Calculated properties

compound  space group  case  method  remark  result
ordered PbSn0.5Ge0.5P2  I-4  -  SCAN0  -  computed smallest direct gap 1.207 eV
LaScCu2O2Te2  P4mm  fixed LuScCu2O2Te2 cell  DFT-r2SCAN  without LO-TO splitting  top optical phonon 496 cm-1
Ti3AuAl2  P4/mmm  -  DFT (LDA)  -  energy of formation -0.44 eV/atom
Cu3PSSe3  Cm  -  PET-OMat-S (machine-learned potential)  -  shear modulus (Hill average) 30.76 GPa; Young's modulus (Hill average) 80.40 GPa; Poisson's ratio (Hill average) 0.307; longitudinal speed of sound in a polycrystal 4.665 km/s; transverse speed of sound in a polycrystal 2.463 km/s; elastic Debye temperature 301.6 K
ordered Hg0.5Zn0.5PbBi2  I-4  -  r2SCAN+SOC  -  density of states within about 0.2 eV of the Fermi level 0.181 states/eV per atom
LaScSe3  Pnma  -  mBEEF  -  mean electron mass 1.01 m_e
Ba2CaMgZn2Se6  C2/m  -  DFT-PBEsol  -  static permittivity 13.7
Mg2ZrCu  I4/mmm  -  DFT-HSE06  without LO-TO splitting  top optical phonon 263 cm-1
TaTiVN3  P3  -  DFT-PBEsol  without LO-TO splitting  top optical phonon 715 cm-1
Ba2Zn2SiPb  P-6m2  -  DFT-PBEsol  -  volume 28.9 Å³/atom
SnCdZn6Se8  P-42m  -  PET-OMat-S (machine-learned potential)  -  energy of formation -0.59 eV/atom
Pd2Ni3In3  P-62m  -  DFT-r2SCAN  -  computed band gap 0.00 eV
Cr3N2  R-3m  -  DFT-PBEsol  -  density of states within about 0.2 eV of the Fermi level 0.740 states/eV per atom
Ir2PtCuAl4  C222  -  MACE-MPA-0 (machine-learned potential)  -  energy of formation -0.77 eV/atom
CaIrRuGe2  I-4m2  fixed CaCoRuGe2 cell  HISS  -  computed band gap 0.00 eV
ordered Hf0.5Zr1.5ZnIn  I4mm  -  PET-OMAD-S (machine-learned potential)  -  volume 19.4 Å³/atom